First-principles data

Q: What does HSE06 hybrid DFT give for the silicon-zinc pair (Si_Al–Zn_Al) in alpha-Al₂O₃ (in its lowest form at each charge) (remark: not checked against measurements)?
A: The relaxation volume (charge +1, Fermi level at the valence band top) is 1.7 Å³ and the relaxation volume (charge +1, Fermi level at the conduction band bottom) is 9.9 Å³.